La4Rh2Cu (Cm); DFT (r2SCAN); formation energy from the elements -0.51 eV per atom
Ba2Cu3PtSb4 (P-4m2); DFT (r2SCAN); formation energy from the elements -0.60 eV per atom
InPd6Y (P4/mmm); DFT (r2SCAN); formation energy from the elements -0.68 eV per atom
Fe2ORaS2 (Pmmn); DFT (r2SCAN); formation energy from the elements -1.44 eV per atom
As3Ba3Pd2 (Cmcm); r2SCAN+rVV10; formation energy from the elements -1.10 eV per atom
Co6HfSi6 (P6/mmm); DFT (r2SCAN); formation energy from the elements -0.45 eV per atom
SrZn(SeO4)2 (R-3); DFT (r2SCAN); formation energy from the elements -1.40 eV per atom
C18H9BF10N2 (P-1); r2SCAN+rVV10; formation energy from the elements -0.53 eV per atom
La3S2Se (Immm); r2SCAN+rVV10; formation energy from the elements -2.39 eV per atom
Br8Ga2Rb (C2/m); r2SCAN+rVV10; formation energy from the elements -1.00 eV per atom
C7H13N3O3 (P21); r2SCAN+rVV10; formation energy from the elements -0.40 eV per atom
Co2La8N (C2/m); DFT (r2SCAN); formation energy from the elements -0.25 eV per atom